The reaction Si-O + HBr → Si-Br + H-O of one molecule with one Si-O bond in a-SiO$_2$ with OH:Si = 1:6 (Si$_{36}$O$_{75}$H$_6$ cell) (scission of a representative 1.61 Å bond, with 4 O around the attacked silicon and 2 Si subtending 170° at the leaving oxygen) was studied in r2SCAN+rVV10 (remark: the glass is a bond-switching model; the attacked bond doesn't fully break), where its ΔE$_{ZPE}$ for the reaction (starting from the free gas and the empty glass) equals 0.15 eV.